Calculated properties

Within LDA, Na4SiGeO6 (Cm) (2 + 2 superlattice) is found to have a formation energy of -2.34 eV/atom.
V2Fe intermetallic (I4/mmm) was studied in LDA, where its formation energy equals -0.21 eV/atom.
MoIrCo2 intermetallic (Ama2) was studied in LDA (remark: doubtful: it includes the strain energy of another functional's geometry), where its formation energy equals -0.18 eV/atom.
the lead tin sulfide Pb5SnS6 (P4/mmm) was studied in r2SCAN, where its formation energy equals -0.64 eV/atom.
the calcium cobalt silicide CaCoSi (P4/nmm) was studied in PBEsol, where its formation energy equals -0.58 eV/atom.
ordered Zr0.5Ti0.5Te (P-6m2) (4 + 4 superlattice) was studied in PBEsol, where its formation energy equals -0.85 eV/atom.
Within PBEsol, ZnCdSb2P2 (Pm) (2 + 2 superlattice) is found to have a formation energy of 0.16 eV/atom.
Within BEEF-vdW, Ru2Al3 intermetallic (I4/mmm) is found to have a formation energy of -0.71 eV/atom.
the silver gallium selenide AgGaSe2 (P-4m2) was studied in SevenNet-0+D3(BJ) (machine-learned potential), where its formation energy equals -0.41 eV/atom. Experiment gives AgGaSe2 (I-42d) a formation enthalpy of -239.4 kJ/mol (298 K, EMF).
the barium silver sulfide BaAgS2 (Cmcm) was studied in r2SCAN, where its formation energy equals -1.23 eV/atom.
Zr2Nb2AlGa intermetallic (P4mm) (1 + 1 superlattice) was studied in r2SCAN, where its formation energy equals -0.42 eV/atom.
AuF2 (Immm) was studied in rev-vdW-DF2, where its formation energy equals -0.82 eV/atom.
Within HSE06, Hf2Ti2In2AlGa (Pmm2) (2 + 2 superlattice) is found to have a formation energy of -0.34 eV/atom.
PdCu3 (I4/mmm) was studied in LDA (remark: doubtful: it includes the strain energy of another functional's geometry), where its formation energy equals -0.07 eV/atom.
Within RPA@r2SCAN, the ruthenium phosphide Ru3P2 (P-3m1) is found to have a formation energy of -0.44 eV/atom.
the calcium hafnium antimonide CaHfSb2 (R-3m) was studied in r2SCAN, where its formation energy equals -0.90 eV/atom.